First-principles data

Crystal; Space group; Functional; Remark; E_mix (ref. AlP and AlSb, both P42/mnm) [meV atom⁻¹]
ordered AlSb0.375P0.625; C2, #5; mBEEF; doubtful: it includes the strain energy of another functional's geometry; 79.09
ordered AlSb0.75P0.25; Imma, #74; HSE06; -; 43.44